| Crystal | Symmetry | System | Theory | Remark | Result |
|---|---|---|---|---|---|
| Nb$_5$VAs$_2$ | P$\bar{4}$m2, tetragonal | - | PET-OMAD-S (machine-learned potential) | - | bulk modulus B 169 GPa |
| CoAuSi2 | Pmc21 | (010) surface, 12.0 Å film | PBE | - | average nearest-neighbour interatomic distance 2.342 Å; vertical distance between the film's topmost and bottommost nuclei 10.77 Å; separation of the closest pair of atoms 2.249 Å |
| Nb$_2$ZrTiO$_8$ | I$\bar{4}$2m, tetragonal | - | PBE | doubtful | D(E) averaged from about 0.4 eV below to about 0.4 eV above E$_F$ 0.563 states/eV per atom |
| (001)-oriented AgFeAs surface | P4/nmm, tetragonal | 18.0 Å thick | r2SCAN | doubtful | work function Φ 3.50 eV |
| (110)-oriented c-BN surface | - | 12.8 Å thick | PBEsol | - | ionisation energy 6.68 eV |
| (010)-oriented HfTiO$_4$ surface | P2$_1$/m, monoclinic | 7.3 Å thick | HSE06 | - | ionisation energy 8.45 eV |
| (001)-oriented PdNiSi$_2$ surface | P2$_1$/m, monoclinic | 17.5 Å thick | MACE-MPA-0 (machine-learned potential) | - | E$_{surf}$ 1.56 J m⁻² |
| (100)-oriented rutile VO$_2$ surface | P4$_2$/mnm, tetragonal | 4.6 Å thick | PBEsol | - | D(E) averaged from about 0.2 eV below to about 0.2 eV above E$_F$ 0.416 states/eV per atom; spin polarization near the Fermi level 99.71 %; maximum spin magnetic moment on a single atom 1.028 Bohr magnetons |
| (010)-oriented FeB-type ZrSi surface | - | 5.7 Å thick | PBE | - | D(E) averaged from about 0.2 eV below to about 0.2 eV above E$_F$ 0.415 states/eV per atom |
| (010)-oriented GaAl$_2$P$_3$ surface | Imm2, orthorhombic | 11.6 Å thick | r2SCAN | - | calculated bandgap energy 1.55 eV |
| InAlS$_3$ | Cc, monoclinic | - | LDA | - | electron effective mass m* 0.27 m_0 |
| Ba3SrF8 | Pm-3m | - | PBEsol | - | calculated bandgap energy 6.52 eV |
| (11$\bar{2}$0)-oriented Hg$_2$Mg$_3$S$_4$Se surface | R3m, rhombohedral | 8.2 Å thick | HSE06 | - | ionisation energy 6.30 eV |
| Zn$_2$SSe | P3m1, trigonal | with -3% equibiaxial strain applied parallel to (0001) | PBE | - | lattice parameter a 3.830 Å; c-axis lattice parameter 6.598 Å |
| (010)-oriented BiSb$_3$Se$_2$Te$_4$ surface | Cm, monoclinic | 8.4 Å thick | r2SCAN+D4 | - | ionisation energy 5.02 eV |
| Ga4AsSb3 | R3m | neutral Ga vacancy (site 3 of 4), 32-atom cell, from the pure elements | PBEsol | - | E$_f$ 1.83 eV |
| (101)-oriented WMoSi$_4$ surface | P4/mmm, tetragonal | 8.9 Å thick | PBEsol | - | work function Φ 5.04 eV |
| Na$_2$Zn$_2$PSb | P4mm, tetragonal | - | SevenNet-l3i5 (machine-learned potential) | - | volume per atom 21.9 Å^3/atom |
| (11$\bar{2}$0)-oriented Si$_2$CGe surface | R3m, rhombohedral | 3.4 Å thick | PBEsol | doubtful: it includes the strain energy of another functional's geometry | E$_{surf}$ 0.61 J m⁻² |
| (010)-oriented Cd$_2$HgSTe$_2$ surface | Imm2, orthorhombic | 6.7 Å thick | PBE0@PBE | - | calculated minimum direct band gap 2.403 eV |
| (010)-oriented FeSb$_2$ surface | Pnnm, orthorhombic | 6.5 Å thick | WC | - | D(E) averaged from about 0.2 eV below to about 0.2 eV above E$_F$ 1.025 states/eV per atom; spin polarization near the Fermi level -51.93 %; maximum spin magnetic moment on a single atom 1.670 Bohr magnetons |
| Sc$_2$InAlO$_6$ | R3, rhombohedral | - | PBEsol | - | calculated widest DOS gap near the Fermi level E$_F$ 3.769 eV; calculated energy gap between occupied and unoccupied states 3.769 eV |
| Ti$_2$BC | - | slab cut parallel to the (100) plane, ~9 Å thick, indexed on the ordered crystal's axes, outermost Ti replaced by Hf | PBEsol | - | average nearest-neighbour interatomic distance 2.016 Å; separation of the outermost nuclei along the surface normal 7.676 Å; first-neighbor distance from a substitutional site to the film's host atoms 2.164 Å |
| ScGeSbTe$_4$ | R3m, rhombohedral | Sb-site Mg (Mg$_\text{Sb}$), 1 of 4 replaced | r2SCAN+rVV10 | - | energy of substitution -2.14 eV |